1. WNbLiO6 (space group P-42_1m): DFT (r2SCAN) net spin moment 0.00 Bohr magnetons per atom
2. HgTl3Br5 (space group I4/mcm): r2SCAN+rVV10 net spin moment 0.00 Bohr magnetons per atom